DFT results

We ran r²SCAN shifted to the HSE06 gap on Sr7Ir4O19 (P-1, No. 2) and found that its index of refraction at 589 nm for light polarized 36° from the c-axis is 3.03, its 589 nm refractive index along an indicatrix axis inclined at 7° to a is 3.55 and its refractive index at 589 nm in a direction 31° from the b axis is 4.01. When filled skutterudite Co4SnSb12 is calculated with DFT (r2SCAN), the lightness (L*) is 82, the CIE a* is -1, the color parameter b* is -2 and the CIELAB chroma is 2. When Co(PF6)2 (P-1, No. 2) is calculated with r²SCAN+U+rVV10, the bulk modulus divided by modulus of rigidity is 1.56, the speed of longitudinal sound waves is 3.94 km/s, the S-wave velocity VS is 2.31 km/s, the Debye-averaged speed of sound is 2.57 km/s, the Debye temperature θD is 344 K and the amorphous limit of the lattice thermal conductivity is 0.97 W/(m K). When Y3Rh2Si3 (Cmcm, No. 63) is calculated with DFT (r2SCAN), the C11 is 209 GPa, the C12 is 87.6 GPa, the C13 is 72.6 GPa, the C22 is 182 GPa, the C23 is 63.6 GPa and the C33 is 202 GPa. When BaAuZn (C2/m, No. 12) is calculated with DFT (r2SCAN), the bandgap calculated with spin–orbit coupling (SOC) is 0.00 eV. When Hf5RuZn4 (P4/mmm, No. 123) is calculated with DFT (r2SCAN), the unscreened Drude plasma frequency ħω_p is 2.19 eV, the smallest eigenvalue of the unscreened plasma frequency tensor is 2.04 eV, the lowest plasmon energy ħω_pl is 15.80 eV, the solar absorptance at zero transmittance is 44 %, the luminous transmittance T_lum for a 10 nm thin film is 18 % and the hyperbolic spectral bandwidth Δ(ħω) is 0.00 eV. When bismuth titanate (Cc, No. 9) is calculated with DFT (r2SCAN), the 6s-projected electron count per Bi site in the occupied bands is 1.8, the centre of gravity of the occupied Bi 6s states with respect to the top of the valence band is -8.17 eV, the 6p-projected electron count per Bi site in the occupied bands is 1.3, the centre of gravity of the occupied Bi 6p states with respect to the top of the valence band is -3.76 eV, the 3d-projected electron count per Ti site in the occupied bands is 2.0 and the centre of gravity of the occupied Ti 3d states with respect to the top of the valence band is -3.25 eV. When La7BiBr12 (R-3m, No. 166) is calculated with r²SCAN+rVV10, the heat of formation is -1.93 eV/atom.